Simulation summary

According to HISS, tetragonal HfSrO₃ in I4/mcm, No. 140 ((100)-plane biaxial strain: +4.5%) has a computed bandgap of 5.95 eV. In the lab, unstrained HfSrO3 (cubic perovskite, Pm-3m) shows a band gap of 6.1 eV.
At the PBEsol+D3(BJ) level, SrLiP in P-6m2, No. 187 shows a computed bandgap of 0.72 eV.
According to HSE06 hybrid DFT, Au₂GeSSe₂ in Imm2, No. 44 has a computed bandgap of 0.00 eV.
At the DFT-LDA level, LaLuSi2O7 in C2 (on the lattice of YLuSi2O7) shows a computed bandgap of 4.67 eV.